Computed values

trigonal Au₂BaSi₂Y (P3̄m1)
functional: DFT-PBEsol
resistivity ρ at 300 K: 73 μΩ cm

orthorhombic AlInN₂ (Pmc2₁)
functional: DFT-r2SCAN
electronic dielectric constant: 5.50
lowest optical phonon frequency at Γ: 99 cm⁻¹
max. Gamma-point phonon frequency (incl. LO/TO splitting): 803 cm⁻¹
mean polar phonon frequency: 440 cm⁻¹

tetragonal AcAlO₄Sr (I4mm)
functional: r2SCAN, of the electrons alone, at long wavelengths
index of refraction (n): 1.966
birefringence Δn: 0.000

tetragonal HgIn (P4/mmm)
functional: DFT-PBE
formation energy per atom: 0.0 eV per atom